Computed values

Compound; Symmetry; Functional; Static-limit second-order nonlinear coefficient d for identical polarisations at the optimum orientation [pm/V]; Static Kurtz–Perry coefficient dKP [pm/V]
orthorhombic RbTaO2(OH)2; Pnma; the static χ⁽²⁾, static, by perturbation theory; 0.00; 0.00